Simulation summary

Q: What does r²SCAN give for Mn4N3 [Cmmm]?
A: The largest atomic moment is 3.26 μB, the magnetisation is 0.05 T, the size of the spin polarisation at Fermi level is 12 % and the lead of parallel spins over the best other order is -251 meV per magnetic atom.

Q: What does r²SCAN give for Fe4Ga2B [I4/mcm, no. 140]?
A: The largest atomic moment is 2.51 μB, the magnetisation is 1.37 T, the size of the spin polarisation at Fermi level is 31 % and the lead of parallel spins over the best other order is 15 meV per magnetic atom.